| Formula | Case | Method | Remark | Result |
|---|---|---|---|---|
| Si0.5Ge0.5(100)-(2×1), with one Cl on each dimer atom | surface Si atom (bonded to Cl and Si, and to 2 O of the adsorbate; 1.6 Å below the adsorbate-free surface's top heavy atom) beside reacted RuO4 (split into O2Ru (on Ge and Si), O (on Ge and Si) and O (on Si)), coverage 0.82 per nm² | PBEsol ΔSCF on r2SCAN+rVV10 geometries | its lab check passed, but had no case like this; one random arrangement of the alloy; other products may be lower | Si 2p3/2 BE (vs. E_vac of the adsorbate-free surface, one-point calibration to experiment) 107.07 eV; ΔBE(Si 2p3/2) vs. the substrate peak 1.70 eV |
| bare Si(111), with adatoms and rest atoms (2×2) | surface Si atom (bonded to 4 Si; 1.9 Å below the adsorbate-free surface's top heavy atom; one of 2 alike) beside reacted AlMe3 (split into C2H6Al (on Si) and CH3 (on Si)), coverage 0.65 per nm² | r2SCAN ΔSCF on r2SCAN+rVV10 geometries | its lab check passed, but had no case like this; the real surface's full reconstruction is left out; other products may be lower | Si 2p3/2 BE (vs. E_vac of the adsorbate-free surface, one-point calibration to experiment) 104.05 eV; ΔBE(Si 2p3/2) vs. the substrate peak -0.03 eV; ΔBE_initial(Si 2p3/2) vs. substrate peak -0.06 eV; ΔBE_final(Si 2p3/2) vs. substrate peak 0.03 eV |